First-principles data

Calculations on Pb₂TiSnO₆ [I4mm] (uniaxial strain ∥ [100]: +2%) with PBEsol yield a volume of 13.0 Å³/atom.
With rev-vdW-DF2, we obtain for CsCl-type ScAl a bulk modulus of 77 GPa.
With PBE+D3(BJ), we obtain for SnCdO₂ [Cm] a mean electron mass of 0.17 m_e.
With r²SCAN, we obtain for FeTaO4 [Cmmm] (remark: not the ground state) a largest spin moment on one atom of 4.154 μB and an energy relative to the P21/c structure of -5.35 meV/atom. Experiment gives FeTaO4 (P42/mnm) an ordered moment of 2.96 μB (for Fe, 77 K).
With HSEsol, we obtain for ordered Ga₀.₈Al₀.₂P₀.₄As₀.₆ [I4̄m2] a theoretical band gap of 1.98 eV.
Calculations on ordered In₀.₇₅Ga₀.₂₅Se [P3m1] (uniaxial strain ∥ [112̄0]: -1%) with PBE+D3(BJ) yield a mean electron mass of 0.08 m_e.
Calculations on ordered Sn₀.₅Ge₀.₅S₀.₂₅Te₀.₇₅ [Cm] ((010) in-plane biaxial strain of -1%) with PBEsol0 yield a theoretical band gap of 1.32 eV.
With PET-OMAD-S (machine-learned potential), we obtain for W₅MoN₆ [P6̄m2] a volume of 10.1 Å³/atom.
Calculations on In₂GaYN₄ [Pm] (pressurized to 1.5 GPa) with PBEsol yield a volume of 14.7 Å³/atom.
With PBEsol, we obtain for Au₂CuInSn₄ [Pmn2₁] a lattice constant a of 4.437 Å, a lattice constant b of 10.74 Å, a lattice constant c of 7.702 Å, a density of 9.474 g/cm³, a mean distance to the nearest neighbour of 2.730 Å and a shortest distance from Sn to its first shell of neighbours of 2.763 Å.
Calculations on Cr₂Nb₂C₃Si [P3m1] with SevenNet-0 (machine-learned potential) yield a volume of 11.2 Å³/atom.
Calculations on TaNbRu2Co2 [Imm2] (-0.5% uniaxial strain along [010]) with PBEsol yield a density of states within about 0.2 eV of the Fermi level of 1.346 states/eV per atom, an energy relative to the unstrained cell of 0.358 meV/atom and a uniaxial stress, positive in tension of -1.466 GPa.
With PET-OMat-S (machine-learned potential), we obtain for CsKMoF6 [F-43m] (remark: without LO-TO splitting) a top optical phonon of 559 cm-1.
With PBE, we obtain for Cs3FBr2 [P-6m2] a mean electron mass of 0.42 m_e.
With PBE, we obtain for CsCl-type AuLi a density of 10.90 g/cm³, a mean distance to the nearest neighbour of 2.722 Å, a lattice constant a of 3.143 Å and a mean distance from the Li site to its 8 nearest neighbours of 2.722 Å.
Calculations on ordered Hf₀.₇₅Zr₀.₂₅O₂ [P4̄2m] ((001)-plane biaxial strain: +1%, cell clamped out of plane) with PBEsol yield a mean electron mass of 0.83 m_e.
With LDA, we obtain for rhombohedral RbGeI3 [R3m] a lowest optical phonon at the zone centre (negative if imaginary) of 22.83 cm⁻¹.
With PBE+D3(BJ), we obtain for InOBr [Pmmn] (uniaxial strain ∥ [010]: +3%) a static permittivity of 8.3.
With PBEsol, we obtain for a sheet of ZnSn5O6 a mean distance to the nearest neighbour of 2.118 Å, a height between the outermost atoms of 2.488 Å, a lattice constant a of 4.006 Å, a lattice constant b of 10.80 Å and a mean distance from the Zn site to its 4 nearest neighbours of 1.994 Å.
With r²SCAN, we obtain for Sr2TiSnO6 [P4mm] a theoretical smallest direct gap of 3.805 eV.
Calculations on trirutile ZnTa₂O₆ with PBE yield a hole mass (harmonic mean over directions) of 1.958 m_e.
With PBE, we obtain for ordered TaW₁.₅Mo₀.₅N₃ [P3m1] ((112̄0) in-plane biaxial strain of +2%) a strain normal to the (11-20) plane of -2.548 %.
With PBE+U, we obtain for Ba₄Cr₃O₁₀ [I4/mmm] an energy of formation of -2.59 eV/atom.
With SevenNet-l3i5 (machine-learned potential), we obtain for CaZrPd₄Sb₂ [R3̄m] (pressurized to 2 GPa) a volume of 19.4 Å³/atom.
Calculations on H₃Cu₂O₃Br [R3̄m] with SevenNet-l3i5 (machine-learned potential) yield a volume of 11.4 Å³/atom.
Calculations on Co₃Fe [R3̄m] with optB86b-vdW yield a net moment of 1.77 μB/atom.
Calculations on a sheet of HfSe2 (-0.8% biaxial strain in its plane) with PBEsol yield an ionization energy of 5.37 eV.
With SevenNet-l3i5 (machine-learned potential), we obtain for ordered HgSe₀.₅S₀.₅ [P4̄m2] ((100) in-plane biaxial strain of -2.4%) an energy relative to the unstrained cell of 6.777 meV/atom and a mean in-plane stress, positive in tension of -1.567 GPa.
With PBE0@PBE, we obtain for Ge₂ZrSnO₆ [R3m] a theoretical smallest direct gap of 4.811 eV.
With PBE+D3(BJ), we obtain for Bi₂Pd [I4/mmm] ((001) in-plane biaxial strain of +2.4%) a strain normal to the (001) plane of -2.705 %.
Calculations on MgCd₂ [C2/m] ((001) in-plane biaxial strain of +1%) with PBE yield a density of states within about 0.2 eV of the Fermi level of 0.290 states/eV per atom.
Calculations on MgSnO₂ [P3m1] (constrained to the MgZnO₂ lattice) with vdW-DF2 yield a density of states within about 0.4 eV of the Fermi level of 0.166 states/eV per atom.